Calculated properties

Formula, Space group, Functional, Remark, Highest optical phonon frequency at Γ [1/cm]
IrCo3Ta2, "R-3m, no. 166", PET-OMat-S (machine-learned potential), without LO-TO splitting, 350
hafnium germanate, "Cm, no. 8", MACE-MPA-0 (machine-learned potential), without LO-TO splitting, 895
Pd2Ga, I4/mcm, HSE, without LO-TO splitting, 272
CuCoRhTa, "F-43m, no. 216", MACE-MPA-0 (machine-learned potential), without LO-TO splitting, 210